Computed values

| Formula | Symmetry | Theory | Remark | Energy of formation [eV/atom] |
|---|---|---|---|---|
| CaZnGeSe<sub>4</sub> | No. 82 | LDA | - | -0.79 |
| Mg<sub>2</sub>LuAg | No. 216 | HSE | doubtful: it includes the strain energy of another functional's geometry | -0.13 |
| KZrO3 | C2/m | SevenNet-0 (machine-learned potential) | - | -2.47 |
| Al<sub>5</sub>As<sub>4</sub>Sb | No. 82 | PET-MAD-S 1.6 (machine-learned potential) | - | -0.53 |